Computed values

- Sr$_{2}$FeWSe$_{6}$ [Fm$\bar{3}$m]: PET-OMat-S (machine-learned potential) lowest optical-branch frequency at the BZ center (negative for an imaginary mode) -86.28 cm⁻¹
- Ir$_{2}$RhAl$_{4}$ [R$\bar{3}$m]: PET-OMat-S (machine-learned potential) lowest optical-branch frequency at the BZ center (negative for an imaginary mode) 93.13 cm⁻¹
- C$_{2}$Cl$_{4}$N$_{3}$P [Cmcm]: r2SCAN+D3(BJ) lowest optical-branch frequency at the BZ center (negative for an imaginary mode) 36.71 cm⁻¹
- Hf$_{3}$Pt$_{2}$S$_{7}$Se$_{3}$ [P3m1]: PET-MAD-S 1.6+D3(BJ) (machine-learned potential) lowest optical-branch frequency at the BZ center (negative for an imaginary mode) 14.15 cm⁻¹
- Cd$_{2}$Hf$_{7}$O$_{16}$ [R$\bar{3}$]: SevenNet-0 (machine-learned potential) lowest optical-branch frequency at the BZ center (negative for an imaginary mode) 47.96 cm⁻¹
- C$_{2}$F$_{6}$Hg$_{2}$O$_{6}$S$_{2}$ [P$\bar{1}$], P = 3 GPa: HSE06+D3(BJ) lowest optical-branch frequency at the BZ center (negative for an imaginary mode) 40.07 cm⁻¹
- V$_{5}$Ge [Cmmm]: PET-OMat-S (machine-learned potential) lowest optical-branch frequency at the BZ center (negative for an imaginary mode) 125.8 cm⁻¹
- NiCuSn$_{8}$ [C222]: PET-OMat-S (machine-learned potential) lowest optical-branch frequency at the BZ center (negative for an imaginary mode) 44.26 cm⁻¹